tetragonal perovskite PbTiO3, uniaxially strained by +0.8% along [110]; DFT (PBEsol) (remark: doubtful); m_e* 0.80 m_e
K4PbCSe in R3m; PBE+D3; m_e* 1.83 m_e
InGa2AlO6 in Cm; optB88-vdW; m_e* 0.25 m_e
GeSi7 in R3m, +3% uniaxial strain along [0001]; DFT (PBEsol); m_e* 0.28 m_e
orthorhombic CsSnBr3; DFT-LDA (remark: doubtful); m_e* 0.64 m_e
Ge2SbSe2I3 in Cmcm; DFT-LDA; m_e* 0.28 m_e
sinoite (Si2N2O), (100) plane strained biaxially by +3%, remaining dimensions unchanged; DFT (PBEsol); m_e* 0.44 m_e
NaCa2LaTi4O12 in P-42m, +1.6% (100) biaxial strain; DFT (PBE); m_e* 0.72 m_e
YSiGeNbO8 in I-4m2; DFT (r2SCAN); m_e* 2.61 m_e
Bi2Sb4Se6Te3, sheet, +2.4% biaxial strain in its plane; DFT (PBE); m_e* 0.10 m_e
LaYSc2O6 in Cm, uniaxially strained by +2.25% along [100]; DFT-LDA; m_e* 1.40 m_e
GeSiO4 in I4_1/amd; DFT (r2SCAN); m_e* 0.29 m_e